Simulation summary

At the rev-vdW-DF2 level, the fragmentation of surface-bound Ni(CO)4 into Ni(CO)3 and CO adsorbates on Si-terminated NiSi2(111) after preadsorption of 15.6 × 10¹⁴ Ni atoms/cm² (1.15 nm² cell) (remark: the saddle is mainly another motion than the bond's breaking) shows a r(Ni···C) of the scissile bond in the transition structure of 1.82 Å, a ν_imag of the transition state (magnitude, slab frozen) of 37 1/cm, a Q_ads^TS (Bader, net) of -0.48 e and a ZPE correction to Ea,fwd of -0.02 eV.